Computed values

At the r2SCAN level, Ni1 Zn5 (Amm2, No. 38) shows a reflectance at 450 nm of 64 %, a reflectance at 550 nm of 60 %, a reflectance at 633 nm of 56 % and a reflectance at 650 nm of 55 %.